DFT results

According to a photodiode's simulation (drift-diffusion from r²SCAN+rVV10 and HSE06, with an input set by hand), NaO6SbTe [P321] (wavelength: 248, thickness: 2000, diameter: 80, bias: 5, gap: HSE06, bands: semilocal, shift: 0.97) (remark: with an input set by hand) has a photodiode bandwidth of 4.32 GHz, a quantum efficiency at 248 nm of 99 %, a bandwidth-efficiency product of 4.27 GHz and a saturation current density of 236.8 A/cm².

At the r²SCAN+rVV10 level, MoP2SSi [P3m1] shows a shear modulus of 37 GPa and a Young's modulus of 92 GPa.

According to linear response in r²SCAN, BNNb3 [R-3] (spin-orbit: if heavy) has an electron-phonon coupling λ of 0.70.

At the G0W0 with spin-orbit coupling level, K2BiNbO6 (potassium bismuth niobium oxide) [Fm-3m] shows a calculated band gap of 2.38 eV.

At the phonons alone in PBEsol, with the spins held in order, at 300 K level, LiCuCr4Te8 [F-43m] shows a phonon-limited resistivity at 300 K of 75.06 μΩ cm and a phonon-limited mean free path of electrons at 300 K of 12.4 nm.

At the r²SCAN+U level, Sr2HoMoO6 [P21/c] shows a volume of 13.8 Å³/atom.

At the r2SCAN level, YHfN2 (yttrium hafnium nitride) [Pmmn] shows a volume of 12.9 Å³/atom.

At the r²SCAN+rVV10 level, the Au-Bi compound Au2Bi3 [P6_3/mmc] shows a spin polarisation of the current, negative for the minority spin of 0.00 %, a root-mean-square Fermi velocity of 10.22 10⁵ m/s, a lowest plasma frequency of any direction of 5.28 eV, a resistivity times mean free path of 15.1 10⁻¹⁶ Ω m², a resistivity times mean free path, along the best axis of 10.5 10⁻¹⁶ Ω m² and a resistivity times mean free path, along the worst axis of 19.3 10⁻¹⁶ Ω m².